Simulation summary

Crystal & Space group & Case & Theory & Remark & Result \\
\hline
Ru$_{2}$Al$_{3}$ & I4/mmm & sodium diffusion by exchange with a vacancy, on Ru's site, paired with a vacancy of Ru & optB86b-vdW on r²SCAN geometries & the same calculation in r2SCAN missed its lab check; an upper bound & diffusion activation energy at constant vacancy concentration 2.52 eV \\
rock-salt MgO:Zr with 2 Zr substituting for Mg and 2 Mg vacancies, 16 formula units & - & lowest arrangement found, stress-free, space group C2/m & HSE06 on r²SCAN+rVV10 geometries & not checked against measurements & calculated band gap 5.6 eV \\
SiO$_{2}$(101) (α-cristobalite, 4.9 single silanols/nm²) & - & band of the bend of OH bonded to Si (mixed with the Si-O stretch of OH bonded to Si; motion of the slab's own bonds; 4 modes per cell) at the reacting site before the step O-H* + RuCpEt(CO)2 → O-Ru(C5H5)(CO)2* + C2H6, 1.6 nm² cell & rev-vdW-DF2 & such values missed their lab check in r2SCAN+rVV10 & intensity-weighted harmonic frequency ΣI_iω_i/ΣI_i 977 cm-1 \\
2H-MoTe2 (P63/mmc) with V on 4.17% of the Mo sites (5.4×10²⁰ cm⁻³) & - & bulk layered crystal, periodic array of neutral dopants, at the undoped r2SCAN+rVV10 lattice, no spin-orbit coupling & TASK on r²SCAN+rVV10 geometries & not checked against measurements & rigid-band Fermi energy measured downward from the valence band edge of the dopant-free host at matched hole density 0.131 eV; electronic density of states at E$_{F}$ from the undoped band structure, held rigid with the same number of valence band holes 7.9e+21 per eV per cm³ \\